Simulation summary

hexagonal La₃TiBi₅ [P6₃/mcm, hexagonal]
functional: r²SCAN+rVV10
B0: 60 GPa

monoclinic LiMg₂AlTe₄ [Pc, monoclinic]
functional: HSEsol
volume: 31.1 A^3/atom

orthorhombic NiMnO₂(OH)₂ [Fdd2, orthorhombic]
functional: r2SCAN meta-GGA
total magnetic moment per atom: 0.00 μB/atom

tetragonal Rb₂ZnSiS₄ [I4̄, tetragonal]
functional: r²SCAN+rVV10
formation energy: -1.19 eV atom⁻¹